DFT results

Compound	Symmetry	System	Method	Remark	Result
C8 Cr3 Hf2 Ta3	No. 10	-	DFT (PBEsol)	-	cell volume per atom 10.3 Å³/atom
Mo4GaGeC2	P-6m2	-4.5% uniaxial strain along [0001]	AM05	-	electronic density of states near the Fermi level (within about 0.2 eV) 0.520 states/eV per atom
Cd3 Hg1 Se2 Te2	No. 160	ε_biax = -2% in the (10-10) plane	DFT (PBEsol)	-	strain energy per atom 5.014 meV atom⁻¹; direction-averaged in-plane stress σ_ip (positive for tension) -1.281 GPa
C16H11IO	No. 1	-	HSE06+D3	-	calculated lowest direct band-gap energy E_dir 3.035 eV
Ta2Ru4NiPt	P4/mmm	-	TM	doubtful: it includes the strain energy of another functional's geometry	ΔH_f -0.36 eV per atom
Pt1 S2 Se2 Ti1	No. 164	ε_biax = -2.25% in the (11-20) plane	BEEF-vdW	-	cell volume per atom 22.3 Å³/atom
Cr1 O6 Sr2 Ta1	No. 124	-	DFT (PBEsol)	not the ground state	ΔH_f -2.88 eV per atom
Hg2 Mg1 Te4 Zn1	No. 160	-	HSE06 hybrid DFT	-	calculated band gap E_g 0.00 eV
Nb2 O10 Ta1 V1	No. 8	under 8 GPa pressure	DFT (PBEsol)	-	hole conductivity effective mass (directional harmonic mean) 1.780 m_e
Bi5 Hg2 Pb1	No. 8	ε_biax = +1.6% in the (010) plane	DFT (PBEsol)	-	distance from mercury to the furthest atom in its first coordination sphere 3.967 Å; out-of-plane strain ε_⊥ for the (010) orientation -2.155 %
Al4 Mg1 Pd5	No. 123	-	SCAN	-	electronic density of states near the Fermi level (within about 0.2 eV) 0.326 states/eV per atom
Co1 Fe1 Ni3	No. 63	-	PBEsol+DMFT	-	maximum PM-phase persistent d-shell moment 2.362 μ_B; largest instantaneous d-electron local moment 2.649 μ_B
yttrium monocarbide	No. 63	-	DFT (PBEsol)	-	electronic density of states near the Fermi level (within about 0.2 eV) 0.463 states/eV per atom; average electron speed at the Fermi level 4.639 10⁵ m/s
Ag2CuAsTe4	I-4	on the lattice of Ag2CuPTe4	DFT (PBEsol)	-	electronic density of states near the Fermi level (within about 0.2 eV) 0.291 states/eV per atom
In1 W3	No. 123	-	HSE06 hybrid DFT	doubtful	average electron speed at the Fermi level 4.876 10⁵ m/s
Co3 Mn2 Si1	No. 65	-	BEEF-vdW	-	electronic density of states near the Fermi level (within about 0.4 eV) 0.533 states/eV per atom; spin polarization near E_F 75.83 %; highest spin moment of any atom 3.081 μ_B